[GGA-PBEsol] ScNiAlN (P4/nmm) (remark: without LO-TO splitting): highest zone-center phonon frequency = 690 cm-1